First-principles data

1. copper antimony disulphide (space group #62): HSEsol calculated least direct gap 1.71 eV, density 5.14 g/cm³, energy above competing phases -34 meV/atom [experiment: smallest direct gap = 1.6 eV (300 K, optical absorption), density = 5.011 g/cm³ (chalcostibite, calculated from X-ray cell)]